At the PBEsol level, WSi2 (C11b), (114)[1-10] symmetric tilt GB, Cu on W site (one solute atom per 0.82 nm²) (remark: not checked against measurements) shows a ΔE_seg for the lowest-energy segregation site, bulk WSi2 substitutional reference (negative = attractive) of -1.51 eV.
At the r²SCAN level, B-for-Si substitution at the CSL interface of tetragonal WSi2(110) and TiN(111) (N-terminated) (substituting on the most open Si site, one solute atom per 0.71 nm², matched at 4:9 surface cells, rotated by 0.2°, TiN strained by 1.2% and 0.4%) (remark: not checked against measurements; an idealized interface, with no sites tried inside the TiN) shows an energy of the segregated solute minus that of the solute on a substitutional site in bulk WSi2 of 0.16 eV.
At the RPBE level, Cl substituting for W at the tetragonal WSi2(110)/Ta-terminated WC-type TaN(0001) coincidence interface (one solute atom per 0.71 nm², matched at 4:9 surface cells, rotated by 0.2°, TaN strained by 3.1% and 2.3%) (remark: not checked against measurements; an idealized interface, with no sites tried inside the TaN) shows a ΔE_seg for the lowest-energy segregation site, bulk WSi2 substitutional reference (negative = attractive) of -3.01 eV.
At the r²SCAN level, C substituting for Si at the coincidence interface of tetragonal WSi2(110) with Si-terminated 3C-SiC(111) (substituting for Si 0.5 Å from the interface plane, one solute atom per 0.71 nm², matched at 4:9 surface cells, rotated by 0.2°, SiC strained by -1.7% and -2.5%) (remark: not checked against measurements; an idealized interface, with no sites tried inside the SiC; it has split into two defects; the solute relaxes over 1 Å off that site) shows an energy of the segregated solute minus that of the solute on a substitutional site in bulk WSi2 of -1.95 eV.